DFT results

Calculations on a (001)-oriented CaMgS2 surface (space group Cmcm, #63) (13.7-Å-thick slab) with SG4 yield an EA of 1.9 eV.